First-principles data

r2SCAN+rVV10 run on clean GaN(10-10), reaction GeH4(g) → GeH3* + H* (dissociative adsorption; GeH3 goes to the N atom and H to the Ga atom) at two top atoms that face each other across a trough (bare Ga and bare N), 1.32 nm² cell finished: Ge-N distance at the transition state (a bond that the reaction forms) = 2.25 Å, H-Ga distance at the transition state (a bond that the reaction forms) = 1.72 Å, Ge-H distance at the transition state (a bond that the reaction breaks) = 1.75 Å, lower bound on the transition state's imaginary frequency = 188 cm-1